Simulation summary

KRbSn2O3 in R-3m by DFT-LDA => cell volume per atom 20.8 Å³/atom
rhombohedral BeSnAs2 (beryllium tin arsenide) in #160, (11-20) surface, 6.0 Å thin film by DFT-LDA (remark: doubtful: it includes the strain energy of another functional's geometry) => surface energy γ 0.82 J/m²